First-principles data

monoclinic HfO2 in P21/c, C on O's site next to Sr on Hf's site, charge -1, spin 1/2, on the O site with 3 Hf at a mean 2.08 Å, about C1 symmetry, nucleus: C with 1 O at 1.47 Å and 2 Hf at 2.15 to 2.25 Å, part of the defect and with the most spin / r2SCAN on HSE06 geometries / net spin on the atom (in its Voronoi cell): 0.713 electrons
germanium, substitutional Cu impurity (Cu(Ge)), at the measured lattice, charge 0, spin 1/2, about Cs symmetry, nucleus: Ge with 4 Ge at 2.44 to 2.45 Å, 3.96 Å from the atom with the most spin, mean of 2 alike / HSE06 (remark: probably depends on the cell's size; sensitive to the k-mesh) / net spin on the atom (in its Voronoi cell): 0.016 electrons / net s spin on the atom (in its PAW sphere): 0.001 electrons / net p spin on the atom (in its PAW sphere): 0.009 electrons
aluminium nitride, B-Ga pair (B(Al)–Ga(Al)), charge +1, spin 1/2, about C1 symmetry, nucleus: Al with 4 N at 1.86 to 1.88 Å, 1.88 Å from the atom with the most spin, the higher in isotropic coupling's size of 2 such / PBEsol on HSE06 geometries / net spin on the atom (in its Voronoi cell): 0.002 electrons
cubic diindium trioxide, Sn-O pair (Sn(In)–O(i)), charge 0, spin 1/2, on the In site with 6 O at a mean 2.19 Å, about C1 symmetry, nucleus: Sn with 7 O at 2.04 to 2.22 Å, part of the defect, 2.04 Å from the atom with the most spin / HSE06 (remark: this charge is never the stable one) / net spin on the atom (in its Voronoi cell): -0.009 electrons / net s spin on the atom (in its PAW sphere): -0.007 electrons / net p spin on the atom (in its PAW sphere): -0.008 electrons / net d spin on the atom (in its PAW sphere): -0.001 electrons / net f spin on the atom (in its PAW sphere): 0.001 electrons
4H-carborundum in No. 186, S replacing C neighboring vanadium replacing Si, 4H polytype, charge +1, spin 1, on the quasi-cubic site of C and the quasi-cubic site of Si, about C3v symmetry, nucleus: Si with 4 C at 1.85 to 1.93 Å, 2.71 Å from the atom with the most spin, mean of 3 alike / DD-PBE0 on HSE06 geometries / net spin on the atom (in its Voronoi cell): 0.019 electrons
zinc-blende GaAs in F-43m, Ta on Ga's site, charge +1, spin 1/2, about D2d symmetry, nucleus: Ta with 4 As at 2.50 Å, part of the defect and with the most spin / PBEsol on HSE06 geometries / net spin on the atom (in its Voronoi cell): 0.703 electrons
zinc-blende GaP in F-43m, Ga on P's site, charge -1, spin 1/2, about Cs symmetry, nucleus: P with 4 Ga at 2.35 to 2.37 Å, 3.97 Å from the atom with the most spin / DD-PBE0 on HSE06 geometries / net spin on the atom (in its Voronoi cell): 0.034 electrons
rutile SnO2 in P42/mnm, S on O's site, charge +1, spin 1/2, about C2v symmetry, nucleus: Sn with 5 O at 1.96 to 2.10 Å and 1 S at 2.40 Å, 2.4 Å from the atom with the most spin, mean of 2 alike / PBEsol on HSE06 geometries (remark: this charge is never the stable one) / net spin on the atom (in its Voronoi cell): -0.003 electrons
ordered Hf0.5Zr0.5O2 in No. 7, W replacing Hf (W(Hf)), polar orthorhombic phase, Hf and Zr in alternate (001) planes, charge -1, spin 3/2, about C1 symmetry, nucleus: O with 2 Zr at 2.01 to 2.14 Å and 1 W at 2.06 Å, 2.06 Å from the atom with the most spin / r2SCAN on HSE06 geometries / net spin on the atom (in its Voronoi cell): 0.109 electrons
elemental silicon, Pt-Zn pair (Pt(Si)–Zn(Si)), charge -1, spin 1/2, about Cs symmetry, nucleus: Si with 4 Si at 2.35 to 2.36 Å, 3.92 Å from the atom with the most spin, mean of 2 alike / r2SCAN on HSE06 geometries (remark: sensitive to the k-mesh) / net spin on the atom (in its Voronoi cell): 0.033 electrons
rutile titanium(IV) oxide, Mo replacing Ti (Mo(Ti)), charge +1, spin 1/2, about Cs symmetry, nucleus: Ti with 6 O at 1.91 to 2.02 Å, 2.99 Å from the atom with the most spin, mean of 2 alike / HSE06 (remark: its structure isn't quite that of the measured centre) / net spin on the atom (in its Voronoi cell): 0.010 electrons / net s spin on the atom (in its PAW sphere): 0.003 electrons / net p spin on the atom (in its PAW sphere): 0.001 electrons / net d spin on the atom (in its PAW sphere): 0.007 electrons
zinc-blende Si0.5Ge0.5, Au replacing Si (Au(Si)), an ordered alloy, charge 0, spin 1/2, about Cs symmetry, nucleus: Ge with 3 Si at 2.38 to 2.41 Å and 1 Au at 2.51 Å, with the most spin, mean of 2 alike / r2SCAN on HSE06 geometries (remark: not the lowest state that a search found; the ground state is unsure; sensitive to the k-mesh) / net spin on the atom (in its Voronoi cell): 0.173 electrons